At the r2SCAN+rVV10 level, Ti₂Ta₂Ru₂Co₃Ni₃ [R3m] (1 + 1 superlattice) (remark: doubtful: it includes the strain energy of another functional's geometry) shows a formation energy from the elements of -0.18 eV per atom. At the MS-PBEl level, MgFePt2 [Pmmm] shows a net magnetization of 0.93 μB per atom. According to PET-OMat-S (machine-learned potential), CdInSbSe [R3m] has a formation energy from the elements of -0.34 eV per atom. According to HSE06, YBiO₃ [P3̄m1] (2 + 2 superlattice) has a formation energy from the elements of -2.37 eV per atom. According to r²SCAN, ZrTi₂NiSi₄ [Pm] has a formation energy from the elements of -0.56 eV per atom. At the EAM (force field) level, Pd₃Pt₃Cu₄ [P2/m] (1 + 1 superlattice) shows an average volume per atom of 13.7 Å^3/atom. At the SevenNet-0 (machine-learned potential) level, Ga₄Se₄TeS [Imm2] (1 + 1 superlattice) shows a bulk modulus of 21 GPa. At the r²SCAN level, Co4NiPt [Pmn21] (2 + 2 superlattice) (remark: doubtful: it includes the strain energy of another functional's geometry) shows a formation energy from the elements of -0.06 eV per atom.